{"compound": "interstitial O in amorphous Ga-Zn oxide (Ga:Zn = 1:5)", "method": "HSE06", "remark": "a learned potential made the glass; not checked against measurements; it may sooner change its charge at most sites; a lower hop is often missed", "standard deviation over sites of the lowest single-hop barrier (charge 0, the O-O bond passes to another pair of O) [eV]": 0.31}
{"compound": "Cl on O's site in amorphous In-Zn oxide (In:Zn = 1:1)", "method": "HSE06 (relaxed in HSE06)", "remark": "a learned potential made the glass; not checked against measurements; a lower hop is often missed; one hop doesn't show how mobile it is", "site-to-site standard deviation of the lowest single-hop migration barrier of Cl in charge state +1 [eV]": 0.51}
{"compound": "substitutional chlorine impurity (Cl_O) in amorphous In-Ga-Zn-O of composition In:Ga:Zn = 2:1:1", "method": "DD-PBE0", "remark": "a learned potential made the glass; not checked against measurements; a lower hop is often missed; one hop doesn't show how mobile it is", "site-to-site standard deviation of the lowest single-hop migration barrier of Cl in charge state +1 [eV]": 0.69}
{"compound": "Cl interstitial in low-density amorphous InGaZnO4 (5.24 g/cm³)", "method": "HISS", "remark": "a learned potential made the glass; not checked against measurements; a lower hop is often missed; one hop doesn't show how mobile it is", "site-to-site standard deviation of the lowest single-hop migration barrier of Cl in charge state -1 [eV]": 0.42}
{"compound": "oxygen interstitial (O_i) in amorphous In-Zn oxide with In:Zn = 1:5", "method": "HSE06", "remark": "a learned potential made the glass; not checked against measurements; it may sooner change its charge at most sites; a lower hop is often missed", "standard deviation over sites of the lowest single-hop barrier (charge -2, the spare oxide ion moves on) [eV]": 0.39, "standard deviation over sites of the lowest single-hop barrier (charge 0, the O-O bond passes to another pair of O) [eV]": 0.22}
{"compound": "V_O in amorphous In-Sn-O (In:Sn = 1:1 at. ratio)", "method": "HISS", "remark": "a learned potential made the glass; not checked against measurements", "standard deviation over sites of the lowest single-hop vacancy migration barrier, charge +2 [eV]": 0.37}
{"compound": "O vacancy filled by one H in amorphous In-Sn-Zn oxide, In:Sn:Zn atomic ratio 1:1:1", "method": "r2SCAN", "remark": "a learned potential made the glass; not checked against measurements; in r2SCAN it would probably ionise first at some sites", "standard deviation over sites of the lowest single-hop barrier, charge +1, from H on metal to a hydroxyl [eV]": 0.36, "standard deviation over sites of the lowest single-hop migration barrier for H moving between metal atoms, charge state +1 [eV]": 0.49}
{"compound": "fluorine substituting for oxygen in amorphous gallium zinc oxide with Ga:Zn = 1:2", "method": "HSE06", "remark": "a learned potential made the glass; not checked against measurements; a lower hop is often missed; one hop doesn't show how mobile it is; the sites that gave a value needn't be typical", "site-to-site standard deviation of the lowest single-hop migration barrier of F in charge state +1 [eV]": 0.43}
{"compound": "interstitial O in amorphous In-Ga oxide (In:Ga = 1:5)", "method": "HSE06", "remark": "a learned potential made the glass; not checked against measurements; a lower hop is often missed", "standard deviation over sites of the lowest single-hop barrier (charge -2, the spare oxide ion moves on) [eV]": 0.29}
{"compound": "interstitial fluorine in amorphous indium gallium zinc oxide (In:Ga:Zn = 3:1:1)", "method": "r2SCAN", "remark": "a learned potential made the glass; not checked against measurements; a lower hop is often missed; one hop doesn't show how mobile it is", "site-to-site standard deviation of the lowest single-hop migration barrier of F in charge state -1 [eV]": 0.28}
{"compound": "substitutional fluorine impurity (F_O) in amorphous In-Ga-Zn-O of composition In:Ga:Zn = 2:2:1", "method": "HISS", "remark": "a learned potential made the glass; not checked against measurements; a lower hop is often missed; one hop doesn't show how mobile it is", "site-to-site standard deviation of the lowest single-hop migration barrier of F in charge state +1 [eV]": 0.49}
{"compound": "an O vacancy holding one H in amorphous In-Sn-Zn oxide (In:Sn:Zn = 4:1:1)", "method": "DD-PBE0", "remark": "a learned potential made the glass; not checked against measurements; in r2SCAN it would probably ionise first at some sites", "standard deviation over sites of the lowest single-hop migration barrier for H moving between metal atoms, charge state +1 [eV]": 0.66, "standard deviation over sites of the lowest single-hop barrier, charge +1, from H on metal to a hydroxyl [eV]": 0.37}